Cl at the Σ9 (221)[1-10] symmetric tilt grain boundary in fcc Ir, substituting on the most compressed Ir site, one solute atom per 0.89 nm² by r2SCAN meta-GGA (remark: this method missed its lab check) → solute segregation energy, referenced to a substitutional site in bulk Ir (negative values favour segregation) -0.30 eV